Within PBEsol+D3, the neutral point defect Va_As (site 2 of 4) in trigonal Al3InAs4 (P3m1) (32-atom supercell, elemental reference states) (remark: doubtful: it includes the strain energy of another functional's geometry) is found to have a ΔEf of 3.53 eV.
Within PET-OMat-S (machine-learned potential), the neutral point defect C_i in trigonal V2Ti4C3N3 (P3m1) (48-atom supercell, elemental reference states) is found to have a ΔEf of 5.14 eV.
The neutral point defect N_i in tetragonal Zn4Mg8Sr (I4/mmm) (52-atom supercell, elemental reference states) was studied in vdW-DF-cx (remark: doubtful: it includes the strain energy of another functional's geometry), where its ΔEf equals -1.91 eV.
A neutral H interstitial in YCu6Ge2 (P4/mmm) (36-atom cell, from the pure elements) was studied in hybrid DFT (HSE06) (remark: doubtful: it includes the strain energy of another functional's geometry), where its ΔEf equals 0.14 eV.
Within DFT (r2SCAN), the neutral point defect Va_Sr (8-fold site) in tetragonal Sr2As (I4/mmm) (arsenic-rich, 30 atoms/cell) is found to have a ΔEf of -1.95 eV.
Within DFT (r2SCAN), the neutral point defect Va_Ti in monoclinic TiK2S3 (C2/c) (24-atom supercell, elemental reference states) is found to have a ΔEf of 6.51 eV.
The neutral point defect Va_Sb (next to 4 In) in monoclinic GaIn5As3Sb3 (Cm) (36-atom supercell, elemental reference states) was studied in BEEF-vdW (remark: doubtful: it includes the strain energy of another functional's geometry), where its ΔEf equals 1.28 eV.
Within hybrid DFT (HSE06), the neutral point defect Ar_i in cubic BiIrSc (F-43m) (24-atom supercell, elemental reference states) (remark: doubtful: it includes the strain energy of another functional's geometry) is found to have a ΔEf of 4.34 eV.
Within SCAN, a neutral O vacancy (next to 1 Al) in Mg2InAl3O8 (C2/m) (28-atom cell, from the pure elements) (remark: doubtful: it includes the strain energy of another functional's geometry) is found to have a ΔEf of 5.71 eV.
The neutral point defect Va_N in hexagonal SnZrHfN (P-6m2) (32-atom supercell, elemental reference states) was studied in hybrid DFT (HSE06) (remark: doubtful: it includes the strain energy of another functional's geometry), where its ΔEf equals 3.34 eV.
Within AM05, a neutral Li vacancy (site 2 of 2) in Li2MgGeTe4 (I-4) (32-atom cell, from the pure elements) (remark: doubtful: it includes the strain energy of another functional's geometry) is found to have a ΔEf of 2.43 eV.
Within vdW-DF-cx, the neutral point defect As_Al (site 2 of 5) in monoclinic Al5In2As6Sb (Cm) (42-atom supercell, elemental reference states) (remark: doubtful: it includes the strain energy of another functional's geometry) is found to have a ΔEf of 2.19 eV.
A neutral Ni vacancy (10-fold site) in LaNb2Ni9 (C2/m) (36-atom cell, from the pure elements) was studied in DFT (r2SCAN), where its ΔEf equals 1.86 eV.
A neutral Hf vacancy (site 3 of 3) in Hf3Sn2Se5Te5 (P1) (30-atom cell, from the pure elements) was studied in r²SCAN+D3(BJ) (remark: doubtful: the cell, or its vacuum, may be too small for this result), where its ΔEf equals 4.87 eV.
The neutral point defect Hf_Sc in tetragonal CuHfSc (I4mm) (27-atom supercell, elemental reference states) was studied in DFT (r2SCAN), where its ΔEf equals -0.17 eV.
Within SevenNet-l3i5 (machine-learned potential), the neutral point defect As_Ga (site 2 of 3) in triclinic Ga3BAs4 (P1) (32-atom supercell, elemental reference states) is found to have a ΔEf of 0.88 eV.
Within AM05, the neutral point defect H_i in tetragonal Mn3Nb2Ta (P4/mmm) (24-atom supercell, elemental reference states) (remark: doubtful: it includes the strain energy of another functional's geometry) is found to have a ΔEf of 0.11 eV.
The neutral point defect Va_Au in cubic InAuNiRh (F-43m) (32-atom supercell, elemental reference states) was studied in hybrid DFT (HSE06) (remark: doubtful: it includes the strain energy of another functional's geometry), where its ΔEf equals 1.58 eV.
The neutral point defect Va_La in tetragonal AuNi4La2Sb3 (P-4m2) (30-atom supercell, elemental reference states) was studied in vdW-DF2 (remark: doubtful: it includes the strain energy of another functional's geometry), where its ΔEf equals 2.73 eV.
Within vdW-DF-cx, the neutral point defect Va_Sr in tetragonal Ga3InAu4Sr2 (P-4m2) (30-atom supercell, elemental reference states) (remark: doubtful: it includes the strain energy of another functional's geometry) is found to have a ΔEf of 4.09 eV.
The neutral point defect Va_Ge (site 4 of 8) in orthorhombic SnGe2 (Pmm2) (tin-rich, 24 atoms/cell) was studied in DFT (LDA), where its ΔEf equals 2.19 eV.
Within DFT (PBEsol), the neutral point defect Va_S in trigonal Lu2O2S (P-3m1) (30-atom supercell, elemental reference states) is found to have a ΔEf of 4.61 eV.
Within hybrid DFT (HSE06), the neutral point defect Va_Al (site 1 of 6) in monoclinic Al6GaScN8 (Pm) (32-atom supercell, elemental reference states) (remark: doubtful: the cell, or its vacuum, may be too small for this result) is found to have a ΔEf of 8.64 eV.
Within DFT (PBEsol), a neutral V vacancy in InVO4 (Pnc2) (24-atom cell, from the pure elements) is found to have a ΔEf of 15.48 eV.
Within DFT (PBEsol), the neutral point defect Va_Pt (site 1 of 3) in orthorhombic Ga4Pt5Ba2 (Fmmm) (33-atom supercell, elemental reference states) is found to have a ΔEf of 2.04 eV.
The neutral point defect Va_Ta (site 1 of 2) in monoclinic Ta2ZrMgO8 (P2) (24-atom supercell, elemental reference states) was studied in MACE-MPA-0 (machine-learned potential), where its ΔEf equals 17.46 eV.
The neutral point defect Va_Pd (site 1 of 3) in monoclinic InPd5Sc6 (C2/m) (24-atom supercell, elemental reference states) was studied in DFT (PBEsol), where its ΔEf equals 2.23 eV.
The neutral point defect Va_Ge in a sheet of GeS (germanium-rich, 32 atoms/cell) was studied in DFT (PBEsol), where its ΔEf equals 2.50 eV.
Within DFT (r2SCAN), the neutral point defect Va_Ga (4-fold site) in tetragonal Ga3InAg4La2 (P-4m2) (30-atom supercell, elemental reference states) is found to have a ΔEf of 1.44 eV.
Within N12, the neutral point defect Va_Ru (14-fold site) in rhombohedral Al3Ni2CoRu2 (R3m) (32-atom supercell, elemental reference states) (remark: doubtful: it includes the strain energy of another functional's geometry) is found to have a ΔEf of 1.46 eV.
The neutral point defect Va_Co (site 1 of 3) in hexagonal PdCo7 (P-6m2) (cobalt-rich, 24 atoms/cell) was studied in DFT (r2SCAN), where its ΔEf equals 1.84 eV.
The neutral point defect B_i in rhombohedral NbZr4CN4 (R-3m) (30-atom supercell, elemental reference states) was studied in hybrid DFT (HSE06) (remark: doubtful: it includes the strain energy of another functional's geometry), where its ΔEf equals 4.01 eV.